DFT results

TiIr4Cu in F-43m; MACE-MPA-0 (machine-learned potential); bulk modulus: 223 GPa
Be4FeSn in #216; PET-OMat-S (machine-learned potential); bulk modulus: 149 GPa
Nb2Ta5 in #166; PET-OMat-S (machine-learned potential); bulk modulus: 181 GPa
In7NAs3P3 in #160; MACE-MPA-0 (machine-learned potential); bulk modulus: 64 GPa
Ba3Sc2Cu2O5S2 in #139; MACE-MPA-0 (machine-learned potential); bulk modulus: 82 GPa
TiWCo6 in #225; r2SCAN; bulk modulus: 273 GPa
TlHgF3 in #221; SevenNet-l3i5 (machine-learned potential); bulk modulus: 61 GPa
Cu2TeI6 in #148; HSE06+D3; bulk modulus: 8 GPa
Nb4WCr3N4 in #38; PBEsol; bulk modulus: 311 GPa
ScMgAg2Au3 in #5; PBEsol; bulk modulus: 116 GPa
Mo3Ag4Cu in #10; EAM (force field) (remark: doubtful: it relaxed to a cell whose proportions differ from the given one's by over 8%); bulk modulus: 131 GPa
MgLa2Li3Al4 in P-4m2, on the lattice of MgLa2Zn3Al4; PBEsol; bulk modulus: 61 GPa
Na2LiRhH6 in #164; LDA; bulk modulus: 21 GPa
DyPd5Ge2 in #71; PET-OMat-S (machine-learned potential); bulk modulus: 132 GPa
Mg4IrPtIn2 in #187; r2SCAN; bulk modulus: 92 GPa
Al8Ge in #139; PET-MAD-S 1.6 (machine-learned potential); bulk modulus: 81 GPa